formula  system  method  remark  initial-state Ga 1s core-level binding energy shift relative to the Ga average in the defect-free film [eV]  defect-induced initial-state shift in the Ga 1s binding energy of the same atom [eV]
a-InGaZnO$_{4}$ obtained at a quenching rate of 3 K ps⁻¹  Ga atom (bonded to 4 O; 2.40 Å from the defect) at interstitial H (charge +1; as a hydroxyl; nearest metals Ga at 2.4 Å, In at 2.6 Å, Zn at 2.7 Å, Zn at 2.7 Å and Ga at 2.9 Å)  r2SCAN  not checked against measurements; a learned potential made the glass; without the cell's charged background, about 0.2 eV higher per unit of positive charge; with the core hole its sign may differ  0.24  0.47
amorphous In-Ga-Zn oxide (In:Ga:Zn = 1:3:6)  Ga atom (bonded to 4 O; 3.99 Å from the defect) at interstitial H (charge +1; as a hydroxyl; nearest metals Zn at 2.5 Å, Zn at 2.5 Å, Zn at 2.5 Å, In at 2.6 Å and Zn at 3.1 Å)  r2SCAN  not checked against measurements; a learned potential made the glass; without the cell's charged background, about 0.2 eV higher per unit of positive charge; with the core hole its sign may differ  -0.09  0.28
amorphous Ga2O3  Ga atom (bonded to 5 O; 3.89 Å from the defect) at an O vacancy holding one H (charge +1; as H on metal; the missing O was bonded to 3 Ga; nearest metals Ga at 1.8 Å, Ga at 1.8 Å, Ga at 2.6 Å, Ga at 3.1 Å and Ga at 3.4 Å)  r2SCAN  not checked against measurements; a learned potential made the glass; without the cell's charged background, about 0.2 eV higher per unit of positive charge; with the core hole its sign may differ  0.04  0.14
indium gallium oxide (amorphous, 3 In per 1 Ga)  Ga atom (bonded to 4 O; 3.91 Å from the defect) at an O vacancy holding one H (charge +1; as H on metal; the missing O was bonded to 1 In and 2 Ga; nearest metals Ga at 2.1 Å, In at 2.3 Å, Ga at 2.7 Å, Ga at 3.3 Å and In at 3.5 Å)  r2SCAN  not checked against measurements; a learned potential made the glass; without the cell's charged background, about 0.2 eV higher per unit of positive charge; with the core hole its sign may differ  0.51  -0.06